Computed values

amorphous SiO₂ with 4.1×10¹⁴ OH/cm², reaction O-H* + HfI4 → O-HfI3* + HI at a full inhibitor layer of (dimethylamino)trimethylsilane (bound by SiMe3(NMe2) + H* → SiC3H9* + C2H7N; 2.8 per nm²), less one molecule per cell,, cell footprint 1.45 nm² by ωB97M-V//r2SCAN+rVV10 (remark: not checked against measurements; one patch of a glass that a learned potential made; the slab has a lower form) -> E_TS relative to the separated reactants -0.18 eV, activation energy E_a referenced to the adsorbed state 0.79 eV, transition-state energy difference between the inhibited and uninhibited surfaces (inhibited − uninhibited, each at its best site) 0.65 eV, reaction energy from the separated reactants to the adsorbed products -0.67 eV, E(separated products) − E(separated reactants) -0.25 eV
a-Si₃N₄ surface bearing 4.3 NH₂ groups and 4.3 NH groups per nm², reaction [C6H4N3]* + Mo(CO)6 → [C6H4N3]Mo(CO)5* + CO at a full inhibitor layer of benzotriazole (bound by benzotriazole + NH2* → C6H4N3* + NH3; 3.4 per nm²), less one molecule per cell,, cell footprint 1.16 nm² by ωB97M-V//r2SCAN+rVV10 (remark: not checked against measurements; an unconfirmed saddle; its edge-sharing tetrahedra may be unusually reactive; one patch of a glass that a learned potential made; the slab has a lower form) -> E_TS relative to the separated reactants 0.49 eV, activation energy E_a referenced to the adsorbed state 1.26 eV
bare W(110) surface, reaction Hf(NMe2)4 → C8H23HfN4* + H* (by C-H scission; Hf(NMe2)4 = tetrakis(dimethylamido)hafnium) at a full inhibitor layer of ethanethiol (bound by EtSH → C2H5S* + ½ H2; 6.1 per nm²), cell footprint 1.48 nm² by optB88-vdW//r2SCAN+rVV10 (remark: not checked against measurements; the inhibitors move aside, over an unknown barrier) -> E_TS relative to the separated reactants 1.85 eV, activation energy E_a referenced to the adsorbed state 2.56 eV, transition-state energy difference between the inhibited and uninhibited surfaces (inhibited − uninhibited, each at its best site) 4.78 eV
bare Ru(0001) surface, reaction RuCpEt(CO)2 → Ru(C5H5)Et(CO)* + CO* (RuCpEt(CO)2 = dicarbonyl(cyclopentadienyl)(ethyl)ruthenium) at a full inhibitor layer of acetylacetone (enol) (bound by Hacac → C5H7O2* + ½ H2; 2.5 per nm²), cell footprint 1.57 nm² by optB88-vdW//r2SCAN+rVV10 (remark: not checked against measurements; from a constrained structure, not a true saddle; the inhibitors move aside, over an unknown barrier) -> E_TS relative to the separated reactants 0.59 eV, activation energy E_a referenced to the adsorbed state 1.53 eV, transition-state energy difference between the inhibited and uninhibited surfaces (inhibited − uninhibited, each at its best site) 3.15 eV
amorphous Al2O3 with 7.2 OH per nm², reaction O-H* + GaMe3 → O-GaMe2* + CH4 (GaMe3 = trimethylgallium) at a full inhibitor layer of (dimethylamino)trimethylsilane (bound by SiMe3(NMe2) + H* → SiC3H9* + C2H7N; 2.7 per nm²), 1.11 nm² cell by ωB97M-V//r2SCAN+rVV10 (remark: not checked against measurements; one patch of a glass that a learned potential made; the slab has a lower form) -> E_TS relative to the separated reactants 0.38 eV, activation energy E_a referenced to the adsorbed state 1.02 eV, transition-state energy difference between the inhibited and uninhibited surfaces (inhibited − uninhibited, each at its best site) 1.11 eV, reaction energy from the separated reactants to the adsorbed products -1.58 eV, E(separated products) − E(separated reactants) -1.39 eV